Formula	Space group	System	Theory	Remark	Shortest C–O bond length at the defect (96-site supercell, single k-point) [Å]
ordered Hf₀.₅Zr₀.₅O₂	No. 7	C–Sc defect pair (C_O–Sc_Hf), polar orthorhombic phase, alternating Hf and Zr (001) planes, +1 charge state, 3-fold coordinated O site, C1 symmetry	RPBE at r2SCAN's lattice	the structure may be metastable in r2SCAN; the ground state's spin is unsure	1.429